First-principles data

diffusion of the Si vacancy along the coincidence interface of tetragonal MoSi2(110) with N-terminated WC-type TaN(0001), 4:9 coincidence cell, rotation angle 0.1°, TaN strained by 2.8% and 2.5% | RPBE (remark: the same calculation in r2SCAN missed its lab check; an idealized interface) | migration barrier in the easiest direction minus the bulk's, plus the segregation energy: -0.26 eV
diffusion of the Si vacancy along the (103)[010] symmetric tilt grain boundary in C11b MoSi2 | GGA-PBEsol (remark: not checked against measurements) | migration barrier in the easiest direction minus the bulk's, plus the segregation energy: -1.05 eV